Calculated properties

Within r2SCAN+rVV10, the reaction Si-Si + H2O → Si-OH + H-Si of one molecule with one Si-Si bond in amorphous SiOₓ with x = 1.75 (modelled as Si40O70) (at one 2.32 Å bond picked for a low transition state and as typical, with the attacked Si bonded to 3 O and 1 Si, and the leaving Si to 3 O and 1 Si at angles of 103°, 111° and 119° to the bond) (remark: not checked against measurements; the glass is a bond-switching model) is found to have an E(pre-reaction complex) − E(empty glass) − E(free molecule) of -0.52 eV.
The reaction Si-O + H2O → Si-OH + H-O of one molecule with one Si-O bond in amorphous Na2Si2O5 (at one 1.63 Å bond picked as typical, with the attacked Si bonded to 4 O, and the leaving O to 2 Si and 1 Na at angles of 117° and 122° to the bond) was studied in r2SCAN+rVV10 (remark: not checked against measurements; a learned potential made the glass; other bonds change too; the search is unsure in glasses with a metal), where its E(pre-reaction complex) − E(empty glass) − E(free molecule) equals -0.97 eV.
The reaction Si-O + H2O → Si-OH + H-O of one molecule with one Si-O bond in Al2SiO5 glass (single site chosen for a low-energy product: bond length 1.61 Å, Si under attack bound to 4 O, departing O bound to 1 Si and 1 Al with a bond angle of 113°) was studied in PBE0-D3(BJ) on r2SCAN+rVV10 geometries (remark: not checked against measurements; a learned potential made the glass; other bonds change too; the search is unsure in glasses with a metal), where its E(pre-reaction complex) − E(empty glass) − E(free molecule) equals -1.63 eV.
The reaction Zn-O + H2O → Zn-OH + H-O of one molecule with one Zn-O bond in Zn2SiO4 glass (at one 2.09 Å bond picked for a low product, with the attacked Zn bonded to 4 O, and the leaving O to 1 Si and 2 Zn at angles of 97° and 137° to the bond) was studied in PBE0-D3(BJ) on r2SCAN+rVV10 geometries (remark: not checked against measurements; a learned potential made the glass; the search is unsure in glasses with a metal), where its E(pre-reaction complex) − E(empty glass) − E(free molecule) equals -0.99 eV.
The reaction Si-O + H2 → Si-H + H-O of one molecule with one Si-O bond in carbon-doped oxide (SiCOH) with one CH3 for every three Si (amorphous Si30C10O55H30 model) (attack at the Si of one SiO4 unit, 1.6 Å bond taken as typical, leaving O shared by 2 Si with a bridging angle of 164°) was studied in r2SCAN+rVV10 (remark: not checked against measurements; the glass is a bond-switching model), where its E(pre-reaction complex) − E(empty glass) − E(free molecule) equals -0.06 eV.
The reaction Si-C + H2 → Si-H + H-C of one molecule with one Si-C bond in CH2-bridged OSG (SiCOH) with CH2 at 25% of the bridging sites (modeled as Si32C16O48H32) (at one 1.87 Å Si–C linkage selected for a low-energy final state, target Si bonded to 2 O and 2 C, leaving C to 2 H and 2 Si, with Si–C–X angles of 107°, 111° and 116°) was studied in r2SCAN on r2SCAN+rVV10 geometries (remark: not checked against measurements; the glass is a bond-switching model), where its E(pre-reaction complex) − E(empty glass) − E(free molecule) equals -0.04 eV.
The reaction B-O + NH3 → B-NH2 + H-O of one molecule with one B-O bond in BSG oxide with a 4:15 B-to-Si atomic ratio (simulation cell Si30B8O72) (one scissile bond (1.36 Å, chosen for a low TS), attacked B center bound to 3 O, leaving-group O to 1 B and 1 Si at 141° to the scissile bond) was studied in PBE0-D3(BJ) on r2SCAN+rVV10 geometries (remark: not checked against measurements; the glass is a bond-switching model), where its E(pre-reaction complex) − E(empty glass) − E(free molecule) equals -1.07 eV.
The reaction Si-H + HF → Si-F + H2 of one molecule with one Si-H bond in hydrogenated amorphous silicon-carbon alloy (a-SiC:H) with 42 at.% H (model composition Si40C44H60) (scissile bond 1.5 Å, one site picked for low product energy, Si reaction center bound to 1 H and 3 C, departing H bound to 1 Si) was studied in r2SCAN+rVV10 (remark: not checked against measurements; the glass is a bond-switching model), where its E(pre-reaction complex) − E(empty glass) − E(free molecule) equals -0.45 eV.
The reaction Ge-O + H2O → Ge-OH + H-O of one molecule with one Ge-O bond in GeO2 glass (attack at the Ge of one GeO4 unit, 1.76 Å bond taken as typical, leaving O shared by 2 Ge with a bridging angle of 126°) was studied in r2SCAN on r2SCAN+rVV10 geometries (remark: not checked against measurements; a learned potential made the glass; other bonds change too), where its E(pre-reaction complex) − E(empty glass) − E(free molecule) equals -0.52 eV.
The reaction Si-C + HBr → Si-Br + H-C of one molecule with one Si-C bond in hydrogenated amorphous silicon carbonitride (a-SiCN:H, 39 at.% H, Si36N22C28H54 cell) (scission of a representative 1.87 Å bond, with 1 N and 3 C around the attacked silicon and 2 H and 2 Si around the leaving carbon, whose other bonds lie 105°, 113° and 117° from it) was studied in r2SCAN+rVV10 (remark: not checked against measurements; the glass is a bond-switching model), where its E(pre-reaction complex) − E(empty glass) − E(free molecule) equals -0.44 eV.
Within rev-vdW-DF2 on r2SCAN+rVV10 geometries, the reaction B-O + NH3 → B-NH2 + H-O of one molecule with one B-O bond in Si28B6P4O75 model of BPSG with three B and two P for every 14 Si (one scissile bond (1.38 Å, chosen for a low TS), attacked B center bound to 3 O, leaving-group O to 1 B and 1 P at 140° to the scissile bond) (remark: not checked against measurements; the glass is a bond-switching model) is found to have an E(pre-reaction complex) − E(empty glass) − E(free molecule) of -0.93 eV.
The reaction Si-O + NH3 → Si-NH2 + H-O of one molecule with one Si-O bond in H-free amorphous silicon oxycarbide with 9 at.% C (Si42C10O64 model) (attack at Si bearing 3 O and 1 C, leaving O 2-fold coordinated by Si with a 125° bond angle, one 1.68 Å bond chosen for low TS and product energies) was studied in PBE0-D3(BJ) on r2SCAN+rVV10 geometries (remark: not checked against measurements; the glass is a bond-switching model), where its E(pre-reaction complex) − E(empty glass) − E(free molecule) equals -0.88 eV.
The reaction Si-O + NH3 → Si-NH2 + H-O of one molecule with one Si-O bond in non-crystalline SiOCN with 11 atom % H (represented by Si40O40N18C10H14) (attack at the Si of one SiO4 unit, 1.64 Å bond taken as typical, leaving O shared by 2 Si with a bridging angle of 114°) was studied in r2SCAN on r2SCAN+rVV10 geometries (remark: not checked against measurements; the glass is a bond-switching model), where its E(pre-reaction complex) − E(empty glass) − E(free molecule) equals -0.11 eV.
The reaction Si-H + H2O → Si-OH + H2 of one molecule with one Si-H bond in silicon-rich hydrogenated amorphous silicon nitride (SiN:H) with 13% H (modelled as Si52N56H16) (at one 1.49 Å bond picked for a low transition state, with the attacked Si bonded to 1 H, 2 N and 1 Si, and the leaving H to 1 Si) was studied in PBE0-D3(BJ) on r2SCAN+rVV10 geometries (remark: not checked against measurements; the glass is a bond-switching model), where its E(pre-reaction complex) − E(empty glass) − E(free molecule) equals 0.01 eV.
The reaction Hf-N + H2O → Hf-OH + H-N of one molecule with one Hf-N bond in amorphous Hf2Si2O5N2 (at one 2.12 Å bond picked as typical, with the attacked Hf bonded to 3 O and 2 N, and the leaving N to 1 Si and 2 Hf at angles of 99° and 135° to the bond) was studied in PBE0-D3(BJ) on r2SCAN+rVV10 geometries (remark: not checked against measurements; a learned potential made the glass; the search is unsure in glasses with a metal), where its E(pre-reaction complex) − E(empty glass) − E(free molecule) equals 0.29 eV.
Within r2SCAN+rVV10, the reaction Si-H + NH3 → Si-NH2 + H2 of one molecule with one Si-H bond in hydrogenated amorphous silicon carbonitride (SiCN:H) with 21% H (modelled as Si46N32C26H28) (at one 1.49 Å bond picked as typical, with the attacked Si bonded to 1 H, 1 N and 2 C, and the leaving H to 1 Si) (remark: not checked against measurements; the glass is a bond-switching model; other bonds change too; this glass's gap and easiest reactions may be those of defects) is found to have an E(pre-reaction complex) − E(empty glass) − E(free molecule) of 0.20 eV.
The reaction P-O + HCl → P-Cl + H-O of one molecule with one P-O bond in Si32P4O74 supercell representing PSG with Si/P = 8 (one scissile bond (1.58 Å, chosen for a low TS), attacked P center bound to 4 O, leaving-group O to 1 P and 1 Si at 137° to the scissile bond) was studied in PBE0-D3(BJ) on r2SCAN+rVV10 geometries (remark: not checked against measurements; the glass is a bond-switching model), where its E(pre-reaction complex) − E(empty glass) − E(free molecule) equals -0.20 eV.
The reaction Si-F + HCl → Si-Cl + HF of one molecule with one Si-F bond in fluorine-doped silicate glass (SiOF) with 7 at% F (Si36F8O68 supercell) (for a single 1.58 Å bond judged typical, the attacked silicon binding fluorine at 1.58 Å and three oxygen atoms at 1.60, 1.60 and 1.63 Å, the leaving fluorine binding 1 Si) was studied in r2SCAN+rVV10 (remark: not checked against measurements; the glass is a bond-switching model), where its E(pre-reaction complex) − E(empty glass) − E(free molecule) equals -0.27 eV.
The reaction Si-O + NH3 → Si-NH2 + H-O of one molecule with one Si-O bond in MgSiO3 glass (attack at the Si of one SiO4 unit, 1.63 Å bond taken as typical, leaving O shared by 2 Si with a bridging angle of 125°) was studied in rev-vdW-DF2 on r2SCAN+rVV10 geometries (remark: not checked against measurements; a learned potential made the glass; other bonds change too; the search is unsure in glasses with a metal), where its E(pre-reaction complex) − E(empty glass) − E(free molecule) equals -0.89 eV.
The reaction Si-O + HF → Si-F + H-O of one molecule with one Si-O bond in reduced-density amorphous SiO2 (attack at the Si of one SiO4 unit, 1.62 Å bond taken as typical, leaving O shared by 2 Si with a bridging angle of 125°) was studied in r2SCAN on r2SCAN+rVV10 geometries (remark: not checked against measurements; the glass is a bond-switching model), where its E(pre-reaction complex) − E(empty glass) − E(free molecule) equals -0.01 eV.
Within r2SCAN on r2SCAN+rVV10 geometries, the reaction Ta-N + H2O → Ta-OH + H-N of one molecule with one Ta-N bond in amorphous Ta3N5 (at one 2.06 Å bond picked for a low transition state, with the attacked Ta bonded to 6 N, and the leaving N to 3 Ta at angles of 103° and 119° to the bond) (remark: not checked against measurements; a learned potential made the glass; other bonds change too; the search is unsure in glasses with a metal) is found to have an E(pre-reaction complex) − E(empty glass) − E(free molecule) of -0.31 eV.
The reaction Si-CH3 + H2O → Si-OH + CH4 of one molecule with one Si-CH3 bond in organosilicate glass (SiCOH) with CH3/Si = 2/3 (Si27C18O45H54 model) (scission of a representative 1.83 Å bond, with 3 O and 1 C around the attacked silicon and 3 H and 1 Si around the leaving carbon, whose other bonds lie 108°, 111° and 113° from it) was studied in r2SCAN+rVV10 (remark: not checked against measurements; the glass is a bond-switching model), where its E(pre-reaction complex) − E(empty glass) − E(free molecule) equals -0.49 eV.
Within PBE0-D3(BJ) on r2SCAN+rVV10 geometries, the reaction Si-O + H2 → Si-H + H-O of one molecule with one Si-O bond in low-k organosilicate glass (SiCOH) with a 1:1 CH3:Si ratio (Si22C22O33H66 supercell) (a single typical 1.63 Å bond between the attacked Si (bound to 3 O, 1 C) and the leaving O (bound to 2 Si, bond angle 148°)) (remark: not checked against measurements; the glass is a bond-switching model) is found to have an E(pre-reaction complex) − E(empty glass) − E(free molecule) of -0.01 eV.
The reaction Si-N + NH3 → Si-NH2 + H-N of one molecule with one Si-N bond in Si3N4 glass (attack at the Si of one SiN4 unit, 1.74 Å bond taken as typical, leaving N shared by 3 Si at 109° and 130° to this bond) was studied in r2SCAN on r2SCAN+rVV10 geometries (remark: not checked against measurements; a learned potential made the glass; other bonds change too), where its E(pre-reaction complex) − E(empty glass) − E(free molecule) equals 1.65 eV.